Simulation summary

crystal; symmetry; case; measured; method; remark; result
Na2CaNI; P4/mmm, #123; -; -; optB86b-vdW; doubtful; mean atomic volume 22.5 Å3/atom
cuprite (Cu2O); -; under biaxial strain of +0.8% in the (001) plane; unstrained Cu2O (Pn-3m): band gap 2.1 eV (298 K); RPBE; -; computed direct band gap 0.313 eV
Pt4Se7Te; Cm; -; -; optB88-vdW; doubtful: it relaxed to a cell whose proportions differ from the given one's by over 8%; computed E_gap 0.00 eV
magnesium cadmium zinc oxide (MgCdZnO3); P3m1, #156; -; -; PBE+D3(BJ); -; mean atomic volume 11.0 Å3/atom
calcium zinc phosphide (CaZn2P2); P-3m1, #164; under biaxial strain of +1.5% in the (11-20) plane, other dimensions fixed; -; HSE06@PBE; -; computed E_gap 1.52 eV
Na-Sn compound NaSn2; I4/mmm, #139; -; NaSn2 (phase not stated): formation enthalpy -20 kcal/mol (298 K); PBE; -; enthalpy of formation -0.11 eV/atom
ordered Sc0.6In0.4N; R-3m, #166; -3.6% uniaxial deformation along [0001], cell otherwise fixed; -; PBEsol; -; "hole effective mass (harmonic mean over directions) 0.581 m0; elastic strain energy 18.72 meV per atom; uniaxial normal stress (compression negative) -14.06 GPa"
NaNbN2; R-3m; +3% biaxial strain in the (0001) plane, other dimensions held; -; r2SCAN; -; computed E_gap 1.41 eV
yttrium gallium nitride (YGaN2); P-4m2, #115; in the InGaN2 lattice; -; PBEsol; -; computed E_gap 0.53 eV
simple cubic Ge; Pm-3m, #221; -; -; SCAN; -; electronic DOS in a window of about ±0.4 eV centered on the Fermi energy 0.448 states/eV per atom
Ti-Nb-Al compound Ti4Nb3Al9; P4/mmm, #123; under biaxial strain of -1% in the (001) plane; -; revTPSS; -; mean atomic volume 15.9 Å3/atom
TaW2S5Se; -; sheet; -; PBE; doubtful; WF 5.51 eV
BGaAlSb3; P3m1, #156; -; -; PET-MAD-S 1.6 (machine-learned potential); -; mean atomic volume 25.4 Å3/atom
BiSbSTe2; -; sheet; -; SevenNet-l3i5+D3(BJ) (machine-learned potential); -; minimum optical phonon frequency ω_min at the Γ point (imaginary modes negative) 38.00 cm⁻¹
double perovskite La2CrFeO6; R-3, #148; uniaxial strain ∥ [0001]: -2%; -; AM05; not the ground state; "electronic DOS in a window of about ±0.2 eV centered on the Fermi energy 0.662 states/eV per atom; spin polarization near E_F 14.09 %; maximum atom-resolved spin moment 3.803 μB"
cobalt vanadium selenide (CoV2Se4); C2/m, #12; uniaxial strain ∥ [100]: -1%; -; rev-vdW-DF2; -; electronic DOS in a window of about ±0.2 eV centered on the Fermi energy 0.739 states/eV per atom
Pt2Co2SiPd3; Pm; -; -; PET-OMat-S (machine-learned potential); -; minimum optical phonon frequency ω_min at the Γ point (imaginary modes negative) 81.13 cm⁻¹
ordered GaSb0.5As0.5; P3m1, #156; -; -; PBE+D3(BJ); -; enthalpy of formation -0.16 eV/atom
Y3ScSi6N8O6; Cm, #8; -; -; PBEsol; -; mean atomic volume 11.5 Å3/atom
Sb2GaP3; P-6m2, #187; -; -; MACE-MPA-0 (machine-learned potential); -; "elastic stiffness coefficient c11 41.74 GPa; elastic stiffness coefficient c12 59.03 GPa; elastic stiffness coefficient c13 24.93 GPa; elastic stiffness coefficient c33 64.96 GPa; elastic stiffness coefficient c44 12.56 GPa"
InGa4As2Sb3; I-4m2, #119; under biaxial strain of +2.4% in the (001) plane; -; PBEsol; -; ε_⊥ (normal to the (001) plane) -2.437 %
TiSiO4; Cmmm, #65; under biaxial strain of +1% in the (001) plane; -; LDA; -; computed E_gap 1.03 eV
TiSiC2; P3m1, #156; -; -; HSEsol; -; computed direct band gap 1.459 eV
InBNSb; P3m1, #156; under biaxial strain of +0.75% in the (11-20) plane; -; r2SCAN; doubtful: it includes the strain energy of another functional's geometry; elastic strain energy 0.501 meV per atom